Simulation summary

crystal & space group & theory & result \\
\hline
tetragonal GaPO4 & I-4 & DFT-HSE06 & HSE06 Fermi surface complexity factor for electrons 1; smallest principal electron effective mass (HSE06) 0.53 mₑ; HSE06 electron effective mass along the heaviest direction 0.57 mₑ; assured n-type complexity factor calculated with the HSE06 hybrid functional 1; assured electron density-of-states effective mass (HSE06) 0.55 mₑ; minimum direct CB1–CB2 splitting near the CBM (HSE06, up to 5 eV) 3.74 eV \\
rocksalt SrO & Fm-3m & DFT-HSE06 & HSE06 Fermi surface complexity factor for electrons 3.5; smallest principal electron effective mass (HSE06) 0.52 mₑ; HSE06 electron effective mass along the heaviest direction 0.52 mₑ; assured n-type complexity factor calculated with the HSE06 hybrid functional 3.5; assured electron density-of-states effective mass (HSE06) 1.19 mₑ; minimum direct CB1–CB2 splitting near the CBM (HSE06, up to 5 eV) 4.46 eV \\
2H-YCuO2 & P6_3/mmc & DFT-HSE06 & HSE06 Fermi surface complexity factor for electrons 3.4; smallest principal electron effective mass (HSE06) 0.73 mₑ; HSE06 electron effective mass along the heaviest direction 0.92 mₑ; HSE06 minimum direct CB1–CB2 splitting near the CBM 0.49 eV; assured n-type complexity factor calculated with the HSE06 hybrid functional 3.4; assured electron density-of-states effective mass (HSE06) 1.78 mₑ \\
SiO(SO4) & C2/c & DFT-HSE06 & HSE06 Fermi surface complexity factor for electrons 1; smallest principal electron effective mass (HSE06) 0.56 mₑ; HSE06 electron effective mass along the heaviest direction 0.61 mₑ; HSE06 minimum direct CB1–CB2 splitting near the CBM 1.41 eV; assured n-type complexity factor calculated with the HSE06 hybrid functional 1; assured electron density-of-states effective mass (HSE06) 0.57 mₑ \\
monoclinic Ga2TaSbO8 & P2/c & DFT-HSE06 & HSE06 Fermi surface complexity factor for electrons 2.7; smallest principal electron effective mass (HSE06) 0.95 mₑ; HSE06 electron effective mass along the heaviest direction 7.63 mₑ; HSE06 minimum direct CB1–CB2 splitting near the CBM 0.00 eV; assured n-type complexity factor calculated with the HSE06 hybrid functional 1.9; assured electron density-of-states effective mass (HSE06) 2.85 mₑ \\